At the HSE06-D3(BJ)//r²SCAN+rVV10 with a CCSD(T) cluster correction level, the reaction O-H* + O-AlMe(OiPr)* → (O)2Al(OiPr)* + CH4 (later ligand exchange; following O-H* + AlMe2(OiPr) → O-AlMe(OiPr)* + CH4; the grafted Al is bonded to one O and one OH of the surface) on α-cristobalite SiO₂(101) surface with 4.9 single silanol groups/nm² (slab area 1.63 nm² per cell) (remark: r2SCAN+rVV10 missed its lab check on barriers) shows an activation barrier of 0.97 eV and a reverse barrier (from the adsorbed products) of 1.71 eV. At the r²SCAN ΔSCF on r²SCAN+rVV10 geometries level, a Cl atom (in Cl2HSi; bonded to Si, and to Cu of the surface) of reacted SiHCl3 (split into Cl2HSi (on Cu) and Cl (on Cu)) on adsorbate-free Cu (100) facet (at a coverage of 0.99/nm²) (remark: its lab check passed, but had no case like this; other products may be lower) shows a core-level Cl 2p3/2 binding energy (from the Fermi level, calibrated to one measured line) of 198.97 eV.